DFT results

Formula & Space group & Case & Method & Remark & Result & experiment \\
\hline
tetragonal As2 Ga4 P1 Sb1 & P$\bar{4}$2m & - & PET-OMAD-S+D3(BJ) (machine-learned potential) & - & C$_{44}$ 49.38 GPa; isotropic Poisson ratio (VRH) 0.267; Vickers hardness (empirical model) 5.656 GPa; longitudinal sound velocity v$_{l}$ (polycrystalline) 4.703 km s⁻¹; transverse elastic wave velocity in the polycrystal 2.651 km s⁻¹; θ$_{D}$ from elastic constants 310.3 K & - \\
Cd2STe & R-3m & - & LDA & - & C$_{13}$ 55.48 GPa; C$_{33}$ 106.2 GPa; C$_{44}$ 36.62 GPa; isotropic Poisson ratio (VRH) 0.323; longitudinal sound velocity v$_{l}$ (polycrystalline) 3.989 km s⁻¹; transverse elastic wave velocity in the polycrystal 2.041 km s⁻¹ & - \\
orthorhombic Ag1 S1 Te1 Y1 & Pmm2 & (001) biaxial strain, ε$_{∥}$ = +2%, ε$_{⊥}$ = 0 & r²SCAN & - & average nearest-neighbour interatomic distance 2.689 angstrom; minimum distance from Ag to its nearest neighbors 2.582 angstrom; maximum first-shell bond length around silver 2.937 angstrom & - \\
tetragonal S2 Zr1 & I4$_{1}$/amd & - & GFN1-xTB (tight binding) & - & ΔE (vs. P42/nmc phase) -16.47 meV per atom & - \\
trigonal Pb6 S5 Se1 & P$\bar{3}$m1 & (0001) biaxial strain, ε$_{∥}$ = +2.4%, ε$_{⊥}$ = 0 & GGA-PBE & - & calculated minimum direct band gap 0.592 eV & - \\
SnSb2Te4 & - & sheet, +1.5% biaxial strain in its plane & LDA & - & ionization potential 5.04 eV & - \\
hexagonal Cu2 Y3 & P6$_{3}$/m & +1% biaxial strain parallel to (11$\bar{2}$0) & PET-OMat-S (machine-learned potential) & - & strain energy 0.981 meV per atom; mean biaxial stress (tension positive) 0.642 GPa & - \\
wurtzite AlAs & P6$_{3}$mc & - & GGA-PBE & - & wavenumber of the lowest-lying optical phonon at the Brillouin zone centre (negative if imaginary) 70.77 cm-1; mean electronic dielectric constant ε$_{∞}$ 9.523 & AlAs (zincblende, F-43m): electronic permittivity = 8.16 \\
monoclinic Al7 As5 P1 Sb1 & Cm & lattice parameters set to Ga$_{7}$PAs$_{5}$Sb values & HSE03 & - & calculated bandgap 0.79 eV & - \\
K2TaBiO6 & P4/mmm & - & r²SCAN & - & near-Fermi-level density of states (DOS, window half-width ≈ 0.2 eV) 0.146 states/eV per atom & - \\
Cd2ZnTe3 & Imm2 & - & Stillinger-Weber (force field) & - & atomic volume 32.0 Å3/atom & - \\
orthorhombic La2 Ni1 Pd1 Si4 & Amm2 & - & PET-OMat-S (machine-learned potential) & - & formation enthalpy -0.69 eV per atom & - \\
zincblende ZnTe & - & - & r²SCAN & - & m$_{h}$* (harmonic average over directions) 0.228 m0 & hole mass = 0.6 m_e (zinc blende, single value) \\
cubic PbHfO3 & Pm-3m & - & GGA-PBEsol & - & wavenumber of the lowest-lying optical phonon at the Brillouin zone centre (negative if imaginary) -111.8 cm-1; mean electronic dielectric constant ε$_{∞}$ 6.706; zero-frequency electronic refractive index (directional average) 2.590; extraordinary minus ordinary refractive index 0.000 & - \\
ZnSiN2 & P-6m2 & - & LDA & - & wavenumber of the lowest-lying optical phonon at the Brillouin zone centre (negative if imaginary) -220.9 cm-1 & - \\
trigonal S4 Sn1 Ta1 & P3m1 & - & r2SCAN+D3(BJ) & - & formation enthalpy -0.87 eV per atom & - \\
orthorhombic S8 Ti2 V1 W1 & Cmm2 & +1.2% biaxial strain parallel to (001) & LDA & - & near-Fermi-level density of states (DOS, window half-width ≈ 0.4 eV) 0.620 states/eV per atom; strain energy 3.558 meV per atom; mean biaxial stress (tension positive) 2.588 GPa & - \\
monoclinic ordered CdSe$_{0.75}$Te$_{0.25}$ & Cm & [010], [100] shear strain component = +3.38% & HSE06@PBE & - & calculated minimum direct band gap 1.031 eV & - \\
orthorhombic In4 O10 Si1 Sn1 & Amm2 & - & PBE+D3(BJ) & doubtful: it includes the strain energy of another functional's geometry & formation enthalpy -1.74 eV per atom & - \\
tetragonal O6 Sn1 Sr2 Ti1 & I4/m & under 2 GPa & GGA-PBE & - & atomic volume 12.8 Å3/atom & - \\
monoclinic ordered Si$_{0.5}$Sn$_{0.5}$ & Cm & +3% biaxial strain parallel to (001) & GGA-PBEsol & - & strain perpendicular to the (001) plane -3.857 % & - \\
tetragonal Ge1 O6 Sn1 Ti2 & P4/mmm & - & PBEsol+U & - & calculated bandgap 1.67 eV & - \\
tetragonal Al2 In1 N1 P2 & I$\bar{4}$m2 & - & PW91 & - & calculated minimum direct band gap 0.278 eV & - \\
orthorhombic Ge1 O8 Si1 Sn2 & Cmm2 & +3% biaxial strain parallel to (010) & MACE-MPA-0 (machine-learned potential) & - & strain energy 28.77 meV per atom; mean biaxial stress (tension positive) 13.49 GPa & - \\